Simulation summary

## Fe6Ti4O15 in No. 2
r2SCAN+U results
volume: 10.5 Å^3/atom

## TiMo2C2 in No. 15, (131) facet
r2SCAN+rVV10 results
vacuum work function: 4.17 eV

## Mg2Sn2AsP3 in No. 5, Ni atom occupying a Sn lattice site (Ni(Sn))
r2SCAN+rVV10, against HSE06's band edges results
donor level below the CBM: 1.65 eV
acceptor ionization energy ΔEA from the valence band edge: 0.60 eV
depth of the defect's deepest level from the nearer band edge: 0.60 eV

## Li3Pd in Fm-3m, (110) surface
r²SCAN results
vacuum work function: 3.20 eV

## TlLaP2S6 in No. 14
an estimate of Ce³⁺'s light (r2SCAN+U ΔSCF and a learned potential's force constants) results
estimated Ce³⁺ Stokes shift: 0.21 eV
estimated FWHM of each of the two Ce³⁺ emission bands at 300 K: 179 meV

## realgar (arsenic(II) sulfide) in No. 14, (11-2) facet
r2SCAN+rVV10 results
γ_surf: 0.18 J m⁻²

## Ba2YAgO4 in No. 123
r²SCAN results
ΔHf: -2.62 eV/atom

## Co4In3Sn in No. 166
r²SCAN results
modulus of rigidity: 65 GPa
Young's modulus E: 169 GPa

## Na2Zn2O3 in No. 96, (100) facet
r²SCAN results
γ_surf: 0.83 J m⁻²

## SnGeF6 in No. 225
r2SCAN0 results
volume: 18.2 Å^3/atom

## Ba2Cu2O3 in No. 12
r2SCANh results
ΔHf: -1.86 eV/atom

## GdMg3Ni8 in No. 160
r²SCAN results
magnetic moment per atom: 0.43 μB per atom

## LiZr2(PO4)3 in P21/c
r2SCAN+rVV10 results
magnetic moment per atom: 0.00 μB per atom

## CdIn4Sb4Se in No. 160, (11-20) facet
r²SCAN results
ionization potential: 4.90 eV

## Cu2MgGeSe4 in I-4
r2SCAN+rVV10 results
magnetic moment per atom: 0.00 μB per atom

## apatite-type Ba5V3O12F
r2SCAN+rVV10 results
calculated band gap: 4.45 eV

## Ba8HfZr7O24 in I4/mmm
r²SCAN results
volume: 14.8 Å^3/atom

## Cu2MgSiTe4 in No. 121, face: (0 0 1), atoms: as cut
a search for surface states (r2SCAN+rVV10) results
calculated total extent of surface states into the band gap: 0.10 eV
calculated intrusion of filled surface bands into the bulk gap: 0.00 eV
calculated in-gap extent of unoccupied surface states below the bulk CBM: 0.10 eV

## Ca3SnV4(PO4)8 in No. 8
r2SCAN+U results
largest atom-resolved magnetic moment: 0.80 Bohr magnetons
μ_0M_s: 0.00 T
energy advantage of parallel spin alignment over the best alternative arrangement: -2 meV per magnetic atom

## Cu2CdGeTe3S in Cm
r2SCAN+rVV10 results
ρ_calc: 5.85 g cm⁻³
formation energy with respect to competing phases: 34 meV/atom
cohesive energy: 3.29 eV/atom

## ZrSb2 in I4/mcm
r²SCAN results
mean energy for a set of vacant lattice sites: 2.14 eV

## cubic BZO, ion: Cu, by: interstitial, directions: 1
a search for hops corrected in HSE06 (with a learned potential, which alone relaxed some or all structures) results
HSE06 migration barrier of interstitial Cu along the lowest-energy path: 1.31 eV

## Si23CSe48 in No. 5, (010) facet
r2SCAN+rVV10 results
γ_surf: 0.13 J m⁻²

## double perovskite Sr2GdRuO6, (010) facet
r²SCAN results
γ_surf: 1.24 J m⁻²

## Mg17Zn9MoO27 in No. 160
r²SCAN results
ρ_calc: 4.92 g cm⁻³
formation energy with respect to competing phases: 96 meV/atom
cohesive energy: 4.69 eV/atom

## CuAl7W12O48 in No. 1
PBE0 results
calculated band gap: 3.24 eV

## LaAu2 in No. 191
r²SCAN results
ΔHf: -0.89 eV/atom

## LiTbS2 in No. 166, (0001) facet
the study of adsorption in HSE06+D4 (starting from r2SCAN+rVV10's structures) results
CO adsorption energy (HSE06+D4): -0.34 eV

## Lu16Cu15FeO48 in No. 1
r2SCAN+U results
calculated band gap: 0.28 eV

## PdIn2 in No. 225, (111) facet
RPBE results
remark: relaxed again to a volume 9% larger than its try's
O adsorption energy (RPBE): 1.46 eV
E_ads of CO (RPBE): -0.27 eV
DFT-RPBE adsorption energy of atomic oxygen minus that of CO: 1.725 eV

## AgIrS2 in No. 11
r²SCAN results
ΔHf: -0.40 eV/atom

## CdZnO2 in No. 122
the study of doping limits (r2SCAN, against HSE06's band edges) results
n-type pinning energy below the CBM: -2.22 eV
E_pin(p-type) − E_VBM: 0.17 eV